Calculated properties

With rev-vdW-DF2, we obtain for Au adatom on freestanding monolayer 1T-PtSe2 (remark: depends on the cell's size; such values missed their lab check) a (0/−) level relative to the valence band maximum of 1.10 eV, a (0/−) level's depth below the conduction band minimum of 0.21 eV and a position of the 0/-1 defect transition level relative to E_vac of -4.77 eV. With ωB97M-V//ωB97X-D3(BJ), we obtain for the gas-phase dissociation SnFBr⁻ → SnF⁻ + Br (remark: not checked against measurements) an energy of dissociation at 0 K of 3.76 eV. Calculations on wurtzite Al0.75Sc0.25N alloyed with Mg and Hf at 8.33% and 8.33% of the cation sites, respectively (unstressed, disorder represented by a single Al28Sc12Hf4Mg4N48 quasirandom cell) with r2SCAN+rVV10 yield an average Z*_Born(Mg) for directions perpendicular to c of 1.89 e, an average Born effective charge of Mg, ∥ c of 2.03 e, an average Z*_Born(N) for directions perpendicular to c of -2.74 e and an average Born effective charge of N, ∥ c of -2.95 e. Calculations on Mo at an interstitial site in wurtzite aluminium nitride (P63mc) (neutral charge state, isotropic average) with r2SCAN + T-matrix and Boltzmann transport (remark: this method missed its lab check) yield a defect density threshold for 10% suppression of κ_ph at T = 300 K of 3.8e+18 per cm³ and a defect density threshold for 50% suppression of κ_ph at T = 300 K of 4.6e+19 per cm³. With transition-state theory on rev-vdW-DF2//r2SCAN+rVV10, we obtain for MoO2Cl2 adsorbed on a full inhibitor layer of butanethiol (bound by BuSH → C4H9S* + H*; 5.1 per nm²), less one molecule per cell, on clean (001) surface of C54-TiSi2 (1.57 nm² periodic slab model) (remark: not checked against measurements; the slab has a lower form; with estimated vibrations) an Arrhenius parameter E_a of molecular desorption at 400 °C of 1.62 eV, a lg(k_des/s⁻¹), molecular desorption, T = 250 °C of 2.2, a lg(k_des/s⁻¹), molecular desorption, T = 400 °C of 5.7 and a lg(k_des/s⁻¹), molecular desorption, T = 550 °C of 7.9. Calculations on the gas-phase reaction Al(CH3)2I → Al(CH3) + CH3I with r2SCAN+rVV10//PBE0-D3(BJ) (remark: not checked against measurements) yield a heat of reaction, ΔH, at 298 K of 336.5 kJ mol⁻¹. With RPBE ΔSCF on r2SCAN+rVV10 geometries, we obtain for a Cl atom (in Cl3MoO; bonded to Mo, and to 2 Cu of the surface) of the adsorbed product of the step MoOCl4 → MoOCl3* + Cl* on bare Cu(111) surface (at a coverage of 1.14/nm²) (remark: not checked against measurements; may be in another magnetic state; the product may have lower forms) a Cl 2p3/2 core-electron binding energy shift (ΔCEBE) relative to Cl bound to Mo in an isolated MoOCl4 molecule once the adsorbate-free substrate's work function is added of -2.60 eV. Calculations on an S atom (in CH3OS; bonded to O and C, and to 2 Mo of the surface) of reacted MeSO3H (split into CH3OS (on Mo), O (on Mo) and OH (on Mo)) on bare Mo(110) surface (at a coverage of 0.89/nm²) with PBEsol ΔSCF on r2SCAN+rVV10 geometries (remark: its lab check passed, but had no case like this; other products may be lower) yield an E_B(S 2p3/2) (E_F = 0, calibrated to one experimental line) of 164.37 eV.